DFT results

[r2SCAN meta-GGA] a-InGaZnO₄, O atom (bonded to 3 In and 1 Zn; 3.47 Å from the defect) at an O vacancy (charge 0; the missing O was bonded to 2 In and 2 Zn; nearest metals In at 1.7 Å, Zn at 1.8 Å, In at 2.4 Å, Ga at 3.0 Å and Zn at 3.5 Å) (remark: such values missed their lab check; a learned potential made the glass; includes a lasting rearrangement of the glass): C_Q (e²qQ/h) of ¹⁷O = 1.58 MHz, electric field gradient asymmetry parameter = 0.36